We ran PBE on TlSe (space group P63/mmc) (+1% biaxial strain in the (0001) plane) and found that its density of states within about 0.2 eV of the Fermi level is 0.556 states/eV per atom, its mean Fermi velocity is 5.326 10⁵ m/s and its mean in-plane stress, positive in tension is 0.428 GPa. When monoclinic Co-Fe compound CoFe (space group #12) (+4.5% [010] uniaxial strain) is calculated with WC, the density of states within about 0.2 eV of the Fermi level is 0.908 states/eV per atom, the spin polarisation near the Fermi level is -66.09 % and the largest spin moment on one atom is 2.633 μB. When unstrained CoFe (ordered CsCl type, Pm-3m) is measured, the ordered moment is 3.05 μB (for Fe, approximate). When trigonal C1 Si3 (space group #156) is calculated with LDA, the density of states within about 0.2 eV of the Fermi level is 0.243 states/eV per atom and the mean Fermi velocity is 5.551 10⁵ m/s. We ran PBEsol on a nanosheet of hafnium tin telluride (HfSnTe4) and found that its density of states within about 0.2 eV of the Fermi level is 0.315 states/eV per atom.